Compound; Symmetry; Case; Method; Result
Fe3IrSi4; R3, rhombohedral; -; r²SCAN; "field gradient Vzz (Ir) 8.07 ×10²¹ V/m²; field gradient's asymmetry (Ir) 0.11; quadrupole coupling size (Ir) 159 MHz; highest NQR line (Ir) 79.7 MHz"
4H-SiC; -; vanadium on the Si site, 2a site at (0, 0, 0); DD-RSH-CAM; "zero phonon line (hole capture at charge -1) 1.80 eV; emission peak if radiative (hole capture at charge -1) 1.39 eV"